Calculations on a 5-layer stack of BN in Ab Bc Cb Ac Ca stacking (atomic planes listed from the bottom, A/B/C for anions and a/b/c for cations) with rev-vdW-DF2 (remark: not checked against measurements) yield an a (fixed at the monolayer value) of 2.509 Å, a binding energy per interface between layers of 21.22 meV/Å², a potential step (top vacuum minus bottom vacuum) of -4.6 mV and a P_2D (out of plane, positive upward) of -0.041 pC/m.
Calculations on a van der Waals stack of 3 GaSe monolayers in AbbA-BccB-CaaC registry (atomic planes listed from the bottom, A/B/C for anions and a/b/c for cations) with r2SCAN+rVV10 yield an a (fixed at the monolayer value) of 3.751 Å.
Calculations on a 5-layer stack of MoS2 in AbA CaC BcB CbC BaB stacking (atomic planes listed from the bottom, A/B/C for anions and a/b/c for cations) with r2SCAN+rVV10 yield an a (fixed at the monolayer value) of 3.171 Å.
With LDA, we obtain for a bilayer of H-MoSTe (S-Mo-Te from the bottom) on WSe2 sliding from AbA BaB to AbA CbC stacking (bottom-up stacking notation, uppercase anions, strained into a commensurate 1×1 cell) (remark: not checked against measurements) a unit cell length a of 3.271 Å, a change in electrostatic potential difference across the slab (vacuum above minus vacuum below) of -61.3 mV, a half the magnitude of the change in 2D out-of-plane polarization on switching of 0.271 pC/m, an energy barrier for sliding out of AbA BaB stacking of 26.30 meV per unit cell, an areal energy barrier for lateral sliding out of the AbA BaB stacking order of 2.837 meV/Å² and a lateral sliding barrier from the AbA CbC-stacked structure of 9.27 meV per unit cell.
Calculations on a bilayer of α-In2Se3 (fourfold side up) on α-In2Se3 (fourfold side down) sliding from AbBcA BaCcB to AbBcA CbAaC stacking (at -4% biaxial strain, sites lettered from the bottom, anions in capitals) with LDA (remark: not checked against measurements; a layer's own planes slip at some shifts, so it may keep its form only by symmetry) yield a unit-cell parameter frozen at the single-layer value for the imposed strain of 3.822 Å, a change in electrostatic potential difference across the slab (vacuum above minus vacuum below) of -54.0 mV, a half the magnitude of the change in 2D out-of-plane polarization on switching of 0.239 pC/m and a peak interlayer shear stress τ_max of 345 MPa.
With rev-vdW-DF2, we obtain for a 4-layer stack of WS2 in AbA BcB CbC BaB stacking (sites lettered from the bottom, anions in capitals) (remark: not checked against measurements) an a (fixed at the monolayer value) of 3.170 Å, a binding energy per interface between layers of 22.61 meV/Å², a potential step (top vacuum minus bottom vacuum) of -122.2 mV and a P_2D (out of plane, positive upward) of -1.082 pC/m.
With rev-vdW-DF2, we obtain for a 5-layer stack of WSe2 in AbA BaB AcA CaC AcA stacking (atomic planes listed from the bottom, A/B/C for anions and a/b/c for cations) (remark: not checked against measurements) an a (fixed at the monolayer value) of 3.299 Å, a binding energy per interface between layers of 22.95 meV/Å², a potential step (top vacuum minus bottom vacuum) of -53.3 mV and a P_2D (out of plane, positive upward) of -0.472 pC/m.
Calculations on a bilayer of GaSe-type In2SSe (S-In-In-Se from the bottom) on InSe sliding from AbbA BccB to AbbA CaaC stacking (bottom-up stacking notation, uppercase anions, strained into a commensurate 1×1 cell) with r2SCAN+rVV10 (remark: not checked against measurements) yield a unit cell length a of 3.966 Å, a biaxial strain Δa/a0 of the InSe sheet of -0.97 %, a biaxial strain of the GaSe-type In2SSe (S-In-In-Se from the bottom) layer of 0.93 %, a magnitude of the electrostatic potential step across a lone GaSe-type In2SSe layer on this lattice of 0.169 V, a change in electrostatic potential difference across the slab (vacuum above minus vacuum below) of -34.9 mV and a half the magnitude of the change in 2D out-of-plane polarization on switching of 0.154 pC/m.
Calculations on 2L-HfS2 (antiparallel, AbC AcB → AbC BaC sliding) (biaxial strain ε = +2%, site order: bottom to top, uppercase = anion) with LDA (remark: not checked against measurements) yield a unit-cell parameter frozen at the single-layer value for the imposed strain of 3.636 Å, a change in electrostatic potential difference across the slab (vacuum above minus vacuum below) of -81.7 mV, a half the magnitude of the change in 2D out-of-plane polarization on switching of 0.362 pC/m, an energy barrier for interlayer sliding of 10.93 meV per unit cell, an area-normalised energy barrier to interlayer sliding of 0.955 meV/Å² and a peak interlayer shear stress τ_max of 231 MPa.
With optB86b-vdW, we obtain for a parallel bilayer of GaSe-type AlS on H-MoTe2 sliding from AbA BccB to AbA CaaC stacking (bottom-up stacking notation, uppercase anions, strained into a commensurate 1×1 cell) (remark: not checked against measurements) a unit cell length a of 3.540 Å, a change in electrostatic potential difference across the slab (vacuum above minus vacuum below) of -13.2 mV and a half the magnitude of the change in 2D out-of-plane polarization on switching of 0.058 pC/m.
With optB86b-vdW, we obtain for a 4-layer stack of InSe in AbbA BccB CaaC BccB stacking (sites lettered from the bottom, anions in capitals) (remark: not checked against measurements) an a (fixed at the monolayer value) of 4.022 Å, a binding energy per interface between layers of 18.84 meV/Å², a potential step (top vacuum minus bottom vacuum) of -7.1 mV and a P_2D (out of plane, positive upward) of -0.063 pC/m.
Calculations on an antiparallel bilayer of PtSe2 sliding from AbC AcB to AbC BaC stacking (under a vertical pressure of 8 GPa, sites lettered from the bottom, anions in capitals) with rev-vdW-DF2 (remark: not checked against measurements) yield an a (fixed at the monolayer value) of 3.713 Å, a change in electrostatic potential difference across the slab (vacuum above minus vacuum below) of -278.0 mV, a half the magnitude of the change in 2D out-of-plane polarization on switching of 1.231 pC/m, a C11 component of the monolayer's 2D stiffness tensor of 71.7 N/m and a C12 component of the monolayer's 2D stiffness tensor of 19.9 N/m.
Calculations on a 4-layer stack of H-MoTe2 in AbA BaB AbA BaB stacking (sites lettered from the bottom, anions in capitals) with rev-vdW-DF2 (remark: not checked against measurements) yield an a (fixed at the monolayer value) of 3.523 Å, a binding energy per interface between layers of 24.06 meV/Å², a potential step (top vacuum minus bottom vacuum) of 0.0 mV and a P_2D (out of plane, positive upward) of 0.000 pC/m.
Calculations on a parallel bilayer of HfSe2 sliding from AbC AbC to AbC BcA stacking (sites lettered from the bottom, anions in capitals) with rev-vdW-DF2 (remark: not checked against measurements) yield an a (fixed at the monolayer value) of 3.734 Å.
With LDA, we obtain for MoSe2 (4 ML, layer sequence AbA BcB AbA BcB) (atomic planes listed from the bottom, A/B/C for anions and a/b/c for cations) (remark: not checked against measurements) an a (fixed at the monolayer value) of 3.244 Å, a potential step (top vacuum minus bottom vacuum) of -70.2 mV and a P_2D (out of plane, positive upward) of -0.622 pC/m.
Calculations on a bilayer of H-WSTe (S-W-Te from the bottom) on WSe2 sliding from AbA BcB to AbA CaC stacking (bottom-up stacking notation, uppercase anions, strained into a commensurate 1×1 cell) with LDA (remark: not checked against measurements) yield a unit cell length a of 3.276 Å, a change in electrostatic potential difference across the slab (vacuum above minus vacuum below) of 186.2 mV, a half the magnitude of the change in 2D out-of-plane polarization on switching of 0.824 pC/m, a sliding barrier (out of AbA BcB stacking) of 25.85 meV per unit cell, a sliding barrier per area (out of AbA BcB stacking) of 2.782 meV/Å² and an energy barrier for sliding out of AbA CaC stacking of 15.11 meV per unit cell.
With rev-vdW-DF2, we obtain for a bilayer of WSSe (Se-W-S from the bottom) on MoSSe (Se-Mo-S from the bottom) sliding from AbA BcB to AbA CaC stacking (bottom-up stacking notation, uppercase anions, strained into a commensurate 1×1 cell) (remark: not checked against measurements) a unit cell length a of 3.231 Å, a change in electrostatic potential difference across the slab (vacuum above minus vacuum below) of 120.8 mV and a half the magnitude of the change in 2D out-of-plane polarization on switching of 0.535 pC/m.
With optB86b-vdW, we obtain for a stack of MoS2, MoS2 and WS2 (bottom to top) in AbA BaB AcA stacking (sites lettered from the bottom, anions in capitals, strained to a common lattice) (remark: not checked against measurements) a unit cell length a of 3.164 Å, a binding energy per interface between layers of 25.18 meV/Å², a potential step (top vacuum minus bottom vacuum) of -22.7 mV and a P_2D (out of plane, positive upward) of -0.201 pC/m.
With optB86b-vdW, we obtain for a 3-layer stack of MoSi2N4 in AbBcBbA BcCaCcB CaAbAaC stacking (atomic planes listed from the bottom, A/B/C for anions and a/b/c for cations) (remark: not checked against measurements) an a (fixed at the monolayer value) of 2.903 Å, a binding energy per interface between layers of 26.86 meV/Å², a potential step (top vacuum minus bottom vacuum) of 274.7 mV and a P_2D (out of plane, positive upward) of 2.432 pC/m.
With LDA, we obtain for a 3-layer stack of GaS in AbbA BaaB AbbA stacking (atomic planes listed from the bottom, A/B/C for anions and a/b/c for cations) (remark: not checked against measurements) an a (fixed at the monolayer value) of 3.532 Å, a potential step (top vacuum minus bottom vacuum) of 0.0 mV and a P_2D (out of plane, positive upward) of 0.000 pC/m.
Calculations on a bilayer of α-In2Se3-type Ga2S3 (fourfold side down) sliding from AbBcA BcCaB to AbBcA CaAbC stacking (sites lettered from the bottom, anions in capitals) with r2SCAN+rVV10 yield an a (fixed at the monolayer value) of 3.593 Å.
Calculations on an antiparallel bilayer of PtSe2 on ZrS2 sliding from AbC AcB to AbC BaC stacking (sites lettered from the bottom, anions in capitals, strained to a common lattice) with optB86b-vdW (remark: not checked against measurements) yield a unit cell length a of 3.682 Å, a change in electrostatic potential difference across the slab (vacuum above minus vacuum below) of -108.0 mV and a half the magnitude of the change in 2D out-of-plane polarization on switching of 0.478 pC/m.